formula & space group & system & theory & result \\
\hline
(110) Re$_{2}$Ta surface & I4/mmm & slab thickness = 8.9 Å & PBEsol & density of states within about 0.2 eV of the Fermi level 0.814 states/eV per atom \\
(11-20) HfSiC$_{2}$ surface & R3m & slab thickness = 5.0 Å & WC & work function 3.48 eV \\